Computed values

Task: estimate the r2SCAN result for Cs4Ga5Al (space group C2).
Answer: electron mass (along b) 0.25 m_e, electron mass (at 20° from c) 0.47 m_e and electron mass (at 20° from the normal to the bc plane) 2.3 m_e